First-principles data

- nickel disilicide (space group #225), slip by [100] on (001), interlayer gap 1.31 Å at the cut, pre-compressed by 3% along the slip-plane normal, stress held constant and its work counted: DFT-r2SCAN (remark: not checked against measurements) unstable stacking fault energy (also relaxed sideways) 1720 mJ/m², fraction of the slip at the energy's maximum (also relaxed sideways) 0.31
- Bi solute occupying a host-atom site in the Σ5 (310)/[001] symmetric tilt GB of fcc Cu, one Bi per 0.20 nm² of grain boundary, 0 K tensile test along the boundary normal without Poisson contraction, 40-site bicrystal, smallest width 3.6 Å, boundary separation 12 Å, strain referenced to the pristine bicrystal length, tensile positive: DFT-r2SCAN (remark: not fully relaxed) normal stress (at 21% strain) 7.6 GPa